{"compound": "Zr3Pt4Sb4", "space_group": "I-42m", "method": "PET-OMAD-S (machine-learned potential)", "shear modulus (VRH average) [GPa]": 44.35, "polycrystalline Young's modulus (Hill) [GPa]": 117.6, "elastic tensor component C11 [GPa]": 159.8, "elastic tensor component C12 [GPa]": 90.12, "elastic tensor component C13 [GPa]": 89.39, "elastic tensor component C33 [GPa]": 153.7}
{"compound": "K2TlPBr6", "space_group": "R-3", "method": "HSE", "theoretical E_gap [eV]": 1.97}
{"compound": "TiAlO3", "space_group": "R-3", "system": "+1% biaxial strain parallel to (0001), zero out-of-plane strain", "method": "r²SCAN", "theoretical E_gap [eV]": 0.00}
{"compound": "Pb5S4Se", "space_group": "R-3m", "method": "r²SCAN", "remark": "doubtful", "orientationally averaged effective hole mass (harmonic average) [m0]": 0.146}